At the LAK on r2SCAN geometries level, B-doped InGaZnO4 (R3m, 11.1% of Ga sites substituted, 1.4×10²¹ cm⁻³) (Ga and Zn on separate crystal planes, periodically arranged neutral dopants, cell fixed to the undoped r2SCAN one, site point group m, spin-orbit interaction omitted) (remark: not checked against measurements; another form is close in energy, and other methods may prefer it) shows a dopant-induced CB edge shift (host-core reference) of -0.040 eV, a Bloch character retained by the conduction band edge of 92 % and a projection of the CBM state onto B of 0.9 %. At the PBEsol at r2SCAN's lattice level, a complex of a nitrogen-for-oxygen substitution and an oxygen-site vacancy in argutite (GeO2) (charge +4, C1 but nearly Cs symmetry, local vibrational mode: the 2nd highest of 2, mainly a stretch of Ge-N) (remark: its lab check passed, but had no case like this) shows a harmonic vibrational frequency of 953 cm-1. According to r2SCAN, a Ga atom (bonded to 4 O; 3.06 Å from the defect) at interstitial H (charge -1; as a hydroxyl; nearest metals Ga at 2.3 Å, Ga at 2.6 Å, In at 2.6 Å, In at 2.9 Å and Ga at 3.1 Å) in amorphous In-Ga oxide (In:Ga = 1:1) (remark: such values missed their lab check; a learned potential made the glass; metals trap two of the electrons, and in HSE06 such forms are almost never as stable as charge +1; includes a lasting rearrangement of the glass) has a NQCC C_Q for Ga-71 of 18.1 MHz and an asymmetry ηQ of the quadrupole coupling tensor of 0.85. At the transition-state theory with Eckart tunneling on r2SCAN-D4//ωB97X-D3(BJ) level, the gas-phase protolysis Ti(CH3)2Cp2 + HCl → Ti(CH3)Cp2Cl + CH4 (remark: the same calculation in ωB97M-V missed its lab check on rates) shows a log₁₀ of the rate coefficient in cm³ molecule⁻¹ s⁻¹ at 100 °C in the high-pressure limit of -13.6, a log₁₀ of the rate coefficient in cm³ molecule⁻¹ s⁻¹ at 200 °C in the high-pressure limit of -13.7, a log₁₀ of the rate coefficient in cm³ molecule⁻¹ s⁻¹ at 300 °C in the high-pressure limit of -13.7 and a log₁₀ of the rate coefficient in cm³ molecule⁻¹ s⁻¹ at 400 °C in the high-pressure limit of -13.7.